Within RPBE on r2SCAN+rVV10 geometries, a single Al adatom on freestanding graphene with a six-atom vacancy where one complete ring is removed (remark: the same calculation in r2SCAN+rVV10 missed its lab check) is found to have a binding energy (at its deepest site, against the free atom, positive if bound) of 6.26 eV and an energy relative to an adatom on the pristine sheet (at its deepest site) of -5.61 eV.
Cl on O's site in amorphous In-Ga-Zn oxide (In:Ga:Zn = 10:1:1) (at an O site originally bonded to Ga at 1.86 Å, Ga at 1.87 Å, Zn at 1.97 Å, Fermi level at the conduction band minimum, against ½Cl2 and ½O2) was studied in DD-PBE0 (remark: a learned potential made the glass; not checked against measurements; one site in one model; includes a lasting rearrangement of the glass), where its formation energy (charge +1) equals 1.23 eV.
the gas-phase DEA channel SnCl2(AsH3) + e⁻ → SnCl(AsH3)⁻ (as loosely bound fragments) + Cl was studied in ωB97M-V//ωB97X-D3(BJ) (remark: not checked against measurements), where its thermochemical threshold energy at 0 K equals 2.75 eV.
H impurity at the Sigma 11 (113) symmetric tilt boundary about [1-10] in fcc Rh (one segregated atom for every 0.84 nm² of boundary) was studied in r2SCAN (remark: only its sign was checked against measurements), where its Rice-Wang change in the work of separation per solute atom (negative if embrittling) (solute at its most stable site on either fracture surface) equals -0.74 eV and its change in the work of separation per area (solute at its most stable site on either fracture surface) equals -0.14 J/m².
Within detailed balance with unit sticking on r2SCAN+rVV10//rev-vdW-DF2, CH3C(CH2)NCCH2 adspecies on the Si termination of NiSi2(111) (remark: the same calculation in rev-vdW-DF2 missed its lab check on binding energies) is found to have a log10 of the desorption rate constant in s⁻¹ (200 °C) of -9.0, a log10 of the desorption rate constant in s⁻¹ (300 °C) of -4.0 and a log10 of the desorption rate constant in s⁻¹ (400 °C) of -0.5.
Substitutional La on the Zn site (La_Zn) in ZnSe was studied in r2SCAN, where its Bader charge of the La atom (defect charge +1) equals 1.80 e.
copper (110) surface, bare before adsorption, with 11.2 × 10¹⁴ N atoms/cm² adsorbed (A = 0.72 nm² per surface cell) was studied in r2SCAN+rVV10 (remark: a rebuilt layer, which a real surface needn't reach; from a provisional projection), where its mean ICOHP of the intact back bonds to Cu before the modification (lifted surface Cu bonded to 2 N of the added atoms) equals -0.88 eV and its mean ICOHP of the intact back bonds to Cu after the modification (lifted surface Cu bonded to 2 N of the added atoms) equals -0.47 eV.
Within PBE0-D3(BJ)//ωB97X-D3(BJ), the gas-phase dissociative ionization e⁻ + SiCl2(SMe) → SiCl(SMe) + Cl⁺ + 2 e⁻ (remark: not checked against measurements) is found to have a thermochemical threshold energy at 0 K of 15.95 eV.